Simulation summary

1. Hf2ZnMgIr4 (space group I4/mmm, #139): PET-MAD-S 1.6 (machine-learned potential) K0 192 GPa
2. Cd3MgS3Se (space group Pmmm, #47), +1.5% biaxial strain in the (100) plane: HSE06 maximum distance from S to its first-shell neighbors 2.776 angstrom, lattice strain perpendicular to the (100) planes -1.110 %
3. UNaO4 (space group R-3m, #166): LDA minimum optical phonon frequency ω_min at the Γ point (imaginary modes negative) 131.1 1/cm
4. MoTi3HfC5 (space group R3m, #160): PET-OMat-S (machine-learned potential) formation enthalpy -0.73 eV per atom
5. Li2MgC2O6 (space group R-3): PBEsol (remark: doubtful) electron band mass 1.84 m0
6. defect chalcopyrite cadmium thioaluminate: LDA (remark: doubtful) orientationally averaged effective hole mass (harmonic average) 1.922 m0
7. InFe2Mn (space group P4/mmm, #123): HSE06 (remark: doubtful) volume per atom 15.9 Å³/atom
8. CdAs2 (space group Pna21): MACE-MPA-0 (machine-learned potential) volume per atom 28.3 Å³/atom
9. L12-ordered Pt3Co, +1% uniaxial strain along [001], other dimensions held: WC density of electronic states g(E) within roughly 0.2 eV on either side of the Fermi level 1.402 states/eV per atom, average Fermi velocity 3.274 10⁵ m/s, spin polarisation in the vicinity of the Fermi level -40.00 %, largest single-site spin moment (m_max) 1.891 μB, magneto-crystalline anisotropy energy per atom (positive values indicate an easy axis) 0.037 meV per atom, volumetric magnetocrystalline anisotropy Kmc (positive for easy axis, negative for easy plane) 0.423 MJ/m³ [experiment: Co0.25Pt0.75 (alloy, disordered fcc, Fm-3m): magnetic anisotropy constant = 0.25 MJ/m³ (perpendicular anisotropy energy, (111)-textured 200 Å-class film grown at 200 °C on Pt underlayer); unstrained Pt3Co (Cu3Au type, Pm-3m): ordered moment = 1.64 μB (for Co, atomically ordered)]
10. vanadium tetrafluoride (space group P21/c, #14), spins ferromagnetic: HSE06+D3(BJ) largest single-site spin moment (m_max) 1.003 μB
11. Sc2Se3 (space group Fddd), +1.5% uniaxial strain along [001]: BEEF-vdW volume per atom 25.0 Å³/atom
12. CaPb3Ge2O8 (space group C2), +0.5% uniaxial strain along [010]: DD-r2SCANH theoretical Eg (direct) 4.907 eV
13. CuUBa2O6 (space group I4/m, #87): HSE06 largest single-site spin moment (m_max) 0.724 μB
14. CuMg3Ba4 (space group P4/mmm, #123): AM05 density of electronic states g(E) within roughly 0.2 eV on either side of the Fermi level 1.003 states/eV per atom
15. CuFe2Ca3O8 (space group Pmmm, #47): r2SCAN formation enthalpy -2.16 eV per atom
16. ZnHg2MgSe4 (space group R3m, #160), on the lattice of MgHg2ZnS4: PBEsol theoretical VBM–CBM gap 0.27 eV
17. beta-cristobalite silica (space group I-42d, #122), +6.75% shear strain between [100] and [001]: r2SCAN electron band mass 0.55 m0 [experiment: SiO2 (amorphous): electron mass = 0.5 m_e (film, tunnelling effective mass, thermally grown thin oxide, Fowler-Nordheim tunnelling)]
18. HfCdCu2Se4 (space group Aem2, #39): SevenNet-0 (machine-learned potential) polycrystalline shear modulus in the Voigt-Reuss-Hill approximation 8.88 GPa, Hill Young's modulus EH 24.96 GPa, ω_max(Γ) of the simulation cell 228.1 1/cm, configurational energy (I-42m ordering taken as zero) 48.14 meV per atom, Poisson's ratio (Hill) 0.406, polycrystalline longitudinal sound velocity 3.057 km s⁻¹
19. BiRh4P3S4 (space group R3, #146): HSE06 volume per atom 16.0 Å³/atom
20. AgAuLa2Si2 (space group P-6m2, #187): PBEsol formation enthalpy -0.73 eV per atom
21. Mg6SnAl (space group P4/mmm), +1.5% biaxial strain in the (100) plane: SevenNet-0 (machine-learned potential) energy difference ΔE with respect to the unstrained lattice 1.526 meV per atom, half-trace of the in-plane stress tensor (compression negative) 0.715 GPa
22. CoSc5 (space group C2/m, #12), +1% biaxial strain in the (001) plane: r2SCAN unit-cell parameter a 11.20 angstrom, b 3.310 angstrom, lattice constant c 7.629 angstrom, crystallographic density Dx 3.593 g/cm³, average distance from each atom to its closest neighbor 2.776 angstrom, shortest bond length from Co to its first coordination sphere 2.633 angstrom
23. V2ZrSeS5 (space group Cm, #8): LDA density of electronic states g(E) within roughly 0.2 eV on either side of the Fermi level 0.605 states/eV per atom, spin polarisation in the vicinity of the Fermi level 51.27 %, largest single-site spin moment (m_max) 0.840 μB
24. Li7Ni2 (space group P-31m): BEEF-vdW formation enthalpy 0.04 eV per atom